First-principles data

YSeH [P-6m2, No. 187], [11-20] axis strained uniaxially by +1.2% / DFT-LDA / calculated band gap 1.2 eV
Fe3CoNi8 [Pmmm, No. 47] / EAM (force field) / shear modulus (Hill average) 67.78 GPa / Young's modulus (Hill average) 178.1 GPa / Poisson's ratio (Hill average) 0.314 / longitudinal speed of sound in a polycrystal 5.369 km/s / transverse speed of sound in a polycrystal 2.797 km/s / elastic Debye temperature 417.5 K
bismuth tungstate (Bi2WO6) [Cmce, No. 64] / DFT (PBEsol) / calculated smallest direct gap 0.865 eV
2H-ScCuO2 [P63/mmc, No. 194] / DFT (PBEsol) / static dielectric constant 14
Sb2WO6 [Aea2, No. 41], -2% isotropic strain within the (001) plane / MACE-MPA-0+D3(BJ) (machine-learned potential) (remark: doubtful: it relaxed to a cell whose proportions differ from the given one's by over 8%) / energy relative to the unstrained cell 6.383 meV/atom / mean in-plane stress, positive in tension -3.736 GPa
β-silicon tetrabromide, under 1 GPa / PBEsol+D3(BJ) / mean electron effective mass 1.01 m_e
NaTi2V6O13 [P1, No. 1] / PBE+U / largest spin moment on one atom 2.250 μB
fcc cobalt / r2SCAN meta-GGA / net magnetic moment 1.8 μB/atom; vs experimental value: saturation moment per atom = 1.7 μB (close-packed cubic)